Simulation summary

| crystal | case | method | remark | result |
|---|---|---|---|---|
| AlN(0001), with NH2 on three in four of the top Al atoms and NH3 on the rest | reaction N-H* + HfI4 → N-HfI3* + HI, 1.00 nm² cell | HSE06-D3(BJ)//r2SCAN+rVV10 | not checked against measurements; the adsorbed by-product has given its proton to another atom; the polar slab has an unscreened field | final-state energy with products adsorbed, relative to reactants at infinite separation -2.18 eV; product desorption energy 0.64 eV |
| vapor-phase conversion of BBr3 and AlCl3 into BBr2Cl and AlBrCl2 by exchange of ligands | - | r2SCAN-D4//ωB97X-D3(BJ) | not checked against measurements | relative enthalpy ΔH of the singlet TS in step 1 of 2 at 298 K (separated reactants as zero) -23.7 kJ mol⁻¹ |
| gas-phase oxidative addition of CH3OH to RhCl(CO)2 to form RhH(CH3O)Cl(CO)2 | - | PBE0-D3(BJ)//ωB97X-D3(BJ) | the same calculation in ωB97M-V missed its lab check on transition metals' reaction enthalpies | ΔH_r(T = 298 K) 38.7 kJ mol⁻¹ |
| the gas-phase dissociative ionization e⁻ + AuS → Au⁺ + S + 2 e⁻ | - | CCSD(T)//ωB97X-D3(BJ) | not checked against measurements; includes a large, rough spin-orbit shift | thermodynamic energy threshold E_thr at 0 K 11.82 eV |
| SiH4 on clean Cu(100) | molecular adsorption, coverage 0.99 nm⁻² | r2SCAN+rVV10 | at best metastable, as a reacted form is lower in r2SCAN+rVV10 | minimum Si-Cu distance between adsorbate Si and surface Cu 2.35 Å; minimum H-Cu distance between adsorbate H and surface Cu 1.61 Å; largest-magnitude change in Si-H bond length on adsorption (signed) 0.200 Å |
| thermal ALD of Rh on Rh(111) from Rh(CH2CHCH2)(CO)2, then NH3 | doses: 10 Pa for 2 s then 100 Pa for 10 s, with 5 s purges | a mean-field microkinetic model on optB88-vdW//rev-vdW-DF2 (worse than guessing on published processes) | this model missed its lab check; the model has no sink for the precursor's carbon, so any that stays limits growth; no growth of Rh, with solid C favoured; that may be false, as this functional puts deposition too far uphill | net GPC (Rh, 100 °C) 0.00 atoms/nm² |
| bare TiN(100) | N atom (bonded to H and 2 C, and to Ti of the surface) of intact adsorbed HNMe2, coverage 0.86 per nm² | r2SCAN+rVV10 | - | bond distance R(N–H) 1.02 Å; bond distance R(N–C) 1.47 Å; d(N–Ti_surf) 2.34 Å; perpendicular height above the outermost heavy atom of the adsorbate-free substrate 2.3 Å |
| OH adsorbed on Cl-precovered Mo(110) with 8.9 Cl atoms per nm² | A = 1.12 nm² | r2SCAN+rVV10//rev-vdW-DF2 | the same calculation in rev-vdW-DF2 missed its lab check on clean surfaces; the layer rearranges into a higher form than its reference, and a lower one may exist | E_form using H2O gas and H2 gas as references -0.86 eV; change in E_ads with respect to the pristine surface (positive = less strongly bound) 0.70 eV |
| bare Ru(0001) | reacted H2 (split into 2 × H (on Ru)), coverage 0.99 per nm² | r2SCAN on r2SCAN+rVV10 geometries | other products may be lower | work function (WF) of the surface with the adsorbed species 5.05 eV |
| cobalt silicide (CoSi2) | close-packed ledge of type A, with a fourfold microfacet, on (111)-oriented surfaces, fluorite structure, unreconstructed, terraces terminated by a complete Si-Co-Si trilayer, single-layer step, from vicinal (223) with terrace width 15.2 Å, third most stable edge termination in PBEsol at mid-range chemical potentials, lowest-coordinated atom 4-fold Co, Si deficit of 1 per period relative to bulk plus terraces, for the 4-fold coordinated Co atom (2.76 Å cutoff) | PBEsol | - | outward relaxation perpendicular to the vicinal surface relative to the bulk-terminated position -0.20 Å; mean signed deviation of bond lengths from their bulk values -2.9 %; centre of the occupied d band (ε_d − E_F) -1.56 eV |
| additional magnesium atom in the amorphous Si3N4 matrix | charge state q = 0, lowest-energy site per supercell, averaged over supercells | HSE06 on r2SCAN geometries | not checked against measurements; a learned potential made the glass; the guest binds to a flaw of the glass in some cells | solution energy relative to a free Mg atom -2.57 eV |
| amorphous InGaZnO4 of low density (5.53 g/cm³) | Ga atom (bonded to 4 O; 3.69 Å from the defect) at an O vacancy (charge +2; the missing O was bonded to 2 Ga and 1 Zn; nearest metals Ga at 1.8 Å, Zn at 2.0 Å, Ga at 2.1 Å, Ga at 3.3 Å and Ga at 3.7 Å) | LAK on r2SCAN geometries | such values missed their lab check; a learned potential made the glass | ⁷¹Ga C_Q 26.1 MHz |
| sp²-hybridized amorphous BN | reaction B-N + H2 → B-H + H-N of one molecule with one B-N bond, single site chosen for a low-energy TS and product: bond length 1.51 Å, B under attack bound to 3 N, departing N bound to 3 B with angles of 105° and 135° to that bond | rev-vdW-DF2 on r2SCAN+rVV10 geometries | not checked against measurements; the glass is a bond-switching model | energy of the pre-reaction complex relative to the gas-phase molecule and the bare glass 0.13 eV |
| RuAl(110) (clean surface) | Cl atom (bonded to Al and 2 Ru of the surface; one of 2 alike) of reacted WCl5 (split into Cl3W (on Al and Ru) and 2 × Cl (on Al and Ru)), coverage = 1.00/nm2 | RPBE ΔSCF on r2SCAN+rVV10 geometries | not checked against measurements; other products may be lower | Cl 2p3/2 core-level shift (CLS) from Cl bound to H in gas-phase HCl after conversion to the vacuum scale by adding the adsorbate-free surface's work function -3.88 eV |
| the aqueous cleavage of the Si-N bond of Si(NH2)3-NH2 (a cluster model of silicon nitride) by water (helped by H2SO4) | 3 further explicit waters, etchant at 1 mol/L, its parts already together, associative path | PBE0-D3(BJ)/SMD//B3LYP-D4 | this method missed its lab check | complexation free energy at 25 °C (reactant complex minus separated reactants) -52.3 kJ mol⁻¹; free energy of the Si–O bond-forming transition state TS1 relative to the isolated reactants at 25 °C -37.3 kJ mol⁻¹; relative free energy ΔG of the adduct IM1 at 25 °C (separated reactants taken as zero) -74.7 kJ mol⁻¹; Gibbs free energy of the second intermediate (adduct) relative to the separated reactants at 25 °C -104.0 kJ mol⁻¹; G_rel of the 3rd TS (2 H transfers, T = 25 °C, separated reactants as reference) -100.4 kJ mol⁻¹; Gibbs free energy of the third intermediate (adduct) relative to the separated reactants at 25 °C -123.4 kJ mol⁻¹ |
| amorphous In-Ga-Zn-O (In:Ga:Zn = 3:1:1) | In atom (bonded to 5 O and 1 H; to 5 O without the defect; 1.79 Å from the defect) at interstitial H (charge -1; as H on metal; nearest metals Ga at 1.7 Å, In at 1.8 Å, Zn at 2.7 Å, In at 3.2 Å and In at 3.3 Å) | LAK on r2SCAN geometries | such values missed their lab check, which had only other elements; a learned potential made the glass; usually not the lowest form at this charge | ¹¹⁵In C_Q -267 MHz |